Formula; Space group; Method; Result
Fe2Pd8Sn; C2/m; DFT-r2SCAN; "number of electrons in occupied 5p states per Sn atom 2.6; occupied Sn 5p band centre relative to EF -4.07 eV"
Rb4TlNi3F12; Im-3m; r2SCAN+U; "number of electrons in occupied 4p states per Rb atom 6.0; normalized first moment of the occupied Rb 4p projected density of states about the VBM -9.67 eV; number of electrons in occupied 6s states per Tl atom 1.2; normalized first moment of the occupied Tl 6s projected density of states about the VBM -3.92 eV; number of electrons in occupied 6p states per Tl atom 0.5; normalized first moment of the occupied Tl 6p projected density of states about the VBM -6.07 eV"
Rb2Pu2ZrSe6; C2/m; r2SCAN+rVV10; "number of electrons in occupied 4p states per Se atom 4.7; normalized first moment of the occupied Se 4p projected density of states about the VBM -2.74 eV"
Sc4Co3Al16; P4/mmm; DFT-r2SCAN; "number of electrons in occupied 3d states per Sc atom 2.1; occupied Sc 3d band centre relative to EF -2.12 eV; number of electrons in occupied 3d states per Co atom 8.1; occupied Co 3d band centre relative to EF -1.93 eV; number of electrons in occupied 3p states per Al atom 2.2; occupied Al 3p band centre relative to EF -3.54 eV"
La2NiCu3As4; P-4m2; DFT-r2SCAN; "number of electrons in occupied 5d states per La atom 2.2; number of electrons in occupied 4f states per La atom 0.2; occupied La 4f band centre relative to EF -1.89 eV; number of electrons in occupied 3d states per Ni atom 8.9; occupied Ni 3d band centre relative to EF -1.54 eV; number of electrons in occupied 3d states per Cu atom 9.7"
AcFe3(BO3)4; R32; r2SCAN+U; "number of electrons in occupied 2p states per B atom 1.0; normalized first moment of the occupied B 2p projected density of states about the VBM -4.75 eV; number of electrons in occupied 2p states per O atom 5.0; normalized first moment of the occupied O 2p projected density of states about the VBM -3.16 eV"
Ba2HoSbO6; Fm-3m; DFT-r2SCAN; "number of electrons in occupied 5p states per Sb atom 1.1; normalized first moment of the occupied Sb 5p projected density of states about the VBM -4.03 eV; number of electrons in occupied 2p states per O atom 5.1; normalized first moment of the occupied O 2p projected density of states about the VBM -1.67 eV"
La2Co2In; Pbam; DFT-r2SCAN; "number of electrons in occupied 5d states per La atom 2.3; occupied La 5d band centre relative to EF -1.94 eV; number of electrons in occupied 4f states per La atom 0.2; occupied La 4f band centre relative to EF -1.26 eV; number of electrons in occupied 3d states per Co atom 7.8; occupied Co 3d band centre relative to EF -2.08 eV"
Y2Ag3ScTe6; C2/m; r2SCAN+rVV10; "number of electrons in occupied 4d states per Ag atom 9.9; normalized first moment of the occupied Ag 4d projected density of states about the VBM -4.13 eV; number of electrons in occupied 4d states per Y atom 1.9; number of electrons in occupied 3d states per Sc atom 1.6; normalized first moment of the occupied Sc 3d projected density of states about the VBM -2.36 eV; number of electrons in occupied 5s states per Te atom 1.8"
CdSnO3; Pnma; DFT-r2SCAN; "number of electrons in occupied 2p states per O atom 5.1; normalized first moment of the occupied O 2p projected density of states about the VBM -2.04 eV"
C4H12N2O9SU; C2/m; r2SCAN+rVV10; "number of electrons in occupied 3p states per S atom 1.2; normalized first moment of the occupied S 3p projected density of states about the VBM -6.00 eV"
Y3RuGe2; Pnma; DFT-r2SCAN; "number of electrons in occupied 4p states per Ge atom 3.1; occupied Ge 4p band centre relative to EF -2.24 eV"
CaIr4Bi12; Im-3; r2SCAN+rVV10; "number of electrons in occupied 5d states per Ir atom 8.1; occupied Ir 5d band centre relative to EF -3.06 eV; number of electrons in occupied 6s states per Bi atom 1.8; occupied Bi 6s band centre relative to EF -11.42 eV; number of electrons in occupied 6p states per Bi atom 3.2; occupied Bi 6p band centre relative to EF -3.37 eV"
Ba5InGa2; I4/mcm; DFT-r2SCAN; "number of electrons in occupied 5p states per Ba atom 6.0; occupied Ba 5p band centre relative to EF -14.33 eV; number of electrons in occupied 5s states per In atom 1.7; occupied In 5s band centre relative to EF -4.86 eV; number of electrons in occupied 5p states per In atom 3.4; occupied In 5p band centre relative to EF -0.72 eV"
NbRhIrZn; I-4m2; DFT-r2SCAN; "number of electrons in occupied 4d states per Nb atom 4.2; occupied Nb 4d band centre relative to EF -3.39 eV; number of electrons in occupied 4d states per Rh atom 8.4; occupied Rh 4d band centre relative to EF -2.99 eV; number of electrons in occupied 5d states per Ir atom 8.1; occupied Ir 5d band centre relative to EF -3.23 eV"
Ba2Pt3ZnSn4; P-4m2; DFT-r2SCAN; "number of electrons in occupied 5p states per Ba atom 6.0; occupied Ba 5p band centre relative to EF -13.39 eV; number of electrons in occupied 5d states per Pt atom 9.2; occupied Pt 5d band centre relative to EF -3.23 eV; number of electrons in occupied 3d states per Zn atom 10; occupied Zn 3d band centre relative to EF -7.50 eV"
C12H9EuN2O8; Cc; r2SCAN+rVV10; "number of electrons in occupied 4f states per Eu atom 6.2; normalized first moment of the occupied Eu 4f projected density of states about the VBM -1.38 eV; number of electrons in occupied 2p states per C atom 2.4; normalized first moment of the occupied C 2p projected density of states about the VBM -5.51 eV; number of electrons in occupied 2p states per O atom 4.7; normalized first moment of the occupied O 2p projected density of states about the VBM -4.03 eV"
MoMnGa; I4mm; DFT-r2SCAN; "number of electrons in occupied 4d states per Mo atom 5.5; occupied Mo 4d band centre relative to EF -2.41 eV; number of electrons in occupied 3d states per Mn atom 5.7; occupied Mn 3d band centre relative to EF -2.78 eV; number of electrons in occupied 4s states per Ga atom 1.1; occupied Ga 4s band centre relative to EF -7.48 eV"
Hf4InAl; C2/m; DFT-r2SCAN; "number of electrons in occupied 5d states per Hf atom 3.1; occupied Hf 5d band centre relative to EF -1.53 eV; number of electrons in occupied 5s states per In atom 1.0; occupied In 5s band centre relative to EF -6.30 eV; number of electrons in occupied 5p states per In atom 2.3; occupied In 5p band centre relative to EF -2.75 eV"
B1 MgS; -; DFT-r2SCAN; "number of electrons in occupied 3p states per S atom 5.5; normalized first moment of the occupied S 3p projected density of states about the VBM -2.05 eV"
V2Rh3Pt3; Pm; DFT-r2SCAN; "number of electrons in occupied 3d states per V atom 3.8; occupied V 3d band centre relative to EF -2.49 eV; number of electrons in occupied 4d states per Rh atom 8.2; occupied Rh 4d band centre relative to EF -3.16 eV; number of electrons in occupied 5d states per Pt atom 8.8; occupied Pt 5d band centre relative to EF -4.25 eV"
MnTi2GeO6; R3; r2SCAN+U; "number of electrons in occupied 4p states per Ge atom 1.1; normalized first moment of the occupied Ge 4p projected density of states about the VBM -4.94 eV; number of electrons in occupied 2p states per O atom 5.0; normalized first moment of the occupied O 2p projected density of states about the VBM -4.39 eV"
AgHgSe; C2/m; r2SCAN+rVV10; "number of electrons in occupied 4d states per Ag atom 9.8; normalized first moment of the occupied Ag 4d projected density of states about the VBM -3.97 eV; number of electrons in occupied 5d states per Hg atom 9.9; normalized first moment of the occupied Hg 5d projected density of states about the VBM -6.70 eV; number of electrons in occupied 4p states per Se atom 4.9; normalized first moment of the occupied Se 4p projected density of states about the VBM -2.73 eV"
LaRhPdGe2; P4/nmm; DFT-r2SCAN; "number of electrons in occupied 5d states per La atom 2.1; occupied La 5d band centre relative to EF -2.54 eV; number of electrons in occupied 4f states per La atom 0.2; occupied La 4f band centre relative to EF -1.90 eV; number of electrons in occupied 4d states per Rh atom 8.3; occupied Rh 4d band centre relative to EF -2.69 eV"
Na2CrBr4; C2/m; r2SCAN+U+rVV10; "number of electrons in occupied 3d states per Cr atom 4.6; normalized first moment of the occupied Cr 3d projected density of states about the VBM -1.73 eV; number of electrons in occupied 4p states per Br atom 5.6; normalized first moment of the occupied Br 4p projected density of states about the VBM -2.95 eV"
ScVN2; P6_3/mmc; DFT-r2SCAN; "number of electrons in occupied 3d states per Sc atom 1.5; normalized first moment of the occupied Sc 3d projected density of states about the VBM -4.85 eV; number of electrons in occupied 3d states per V atom 3.5; normalized first moment of the occupied V 3d projected density of states about the VBM -3.38 eV; number of electrons in occupied 2p states per N atom 4.1; normalized first moment of the occupied N 2p projected density of states about the VBM -5.18 eV"
Gd2Si4CN6; P2_1/c; DFT-r2SCAN; "number of electrons in occupied 2p states per C atom 3.8; normalized first moment of the occupied C 2p projected density of states about the VBM -3.00 eV; number of electrons in occupied 2p states per N atom 4.4; normalized first moment of the occupied N 2p projected density of states about the VBM -2.75 eV"
BaCuO2(O2); P-1; DFT-r2SCAN; "number of electrons in occupied 5p states per Ba atom 5.9; normalized first moment of the occupied Ba 5p projected density of states about the VBM -10.67 eV; number of electrons in occupied 3d states per Cu atom 9.0; normalized first moment of the occupied Cu 3d projected density of states about the VBM -3.10 eV; number of electrons in occupied 2p states per O atom 4.6; normalized first moment of the occupied O 2p projected density of states about the VBM -3.18 eV"
Ta2NbAl2; P4/mbm; DFT-r2SCAN; "number of electrons in occupied 5d states per Ta atom 4.1; occupied Ta 5d band centre relative to EF -1.94 eV; number of electrons in occupied 4d states per Nb atom 4.2; occupied Nb 4d band centre relative to EF -1.75 eV; number of electrons in occupied 3p states per Al atom 2.3; occupied Al 3p band centre relative to EF -2.90 eV"
CdAu2Br8; C2/c; r2SCAN+rVV10; "number of electrons in occupied 4d states per Cd atom 10; normalized first moment of the occupied Cd 4d projected density of states about the VBM -7.37 eV; number of electrons in occupied 5d states per Au atom 9.2; normalized first moment of the occupied Au 5d projected density of states about the VBM -3.82 eV; number of electrons in occupied 4p states per Br atom 5.3; normalized first moment of the occupied Br 4p projected density of states about the VBM -1.72 eV"
NaUF6; Fm-3m; r2SCAN+U; "number of electrons in occupied 6d states per U atom 1.3; normalized first moment of the occupied U 6d projected density of states about the VBM -4.26 eV; number of electrons in occupied 5f states per U atom 2.4; normalized first moment of the occupied U 5f projected density of states about the VBM -2.04 eV; number of electrons in occupied 2p states per F atom 5.4; normalized first moment of the occupied F 2p projected density of states about the VBM -3.44 eV"
NaSeF5; Pnma; DFT-r2SCAN; "number of electrons in occupied 4p states per Se atom 1.7; normalized first moment of the occupied Se 4p projected density of states about the VBM -5.37 eV; number of electrons in occupied 2p states per F atom 5.5; normalized first moment of the occupied F 2p projected density of states about the VBM -2.77 eV"